{"compound": "NiSi₂", "space_group": "#225", "method": "PBEsol", "elastic constant C44 [GPa]": 75.62}
{"compound": "Ga₈Se₇S", "space_group": "#8", "system": "[100], [010] shear strain component = +0.75%", "method": "PET-OMat-S+D3(BJ) (machine-learned potential)", "E(ε) − E(0) [meV/atom]": 0.130, "shear stress τ [GPa]": 0.241}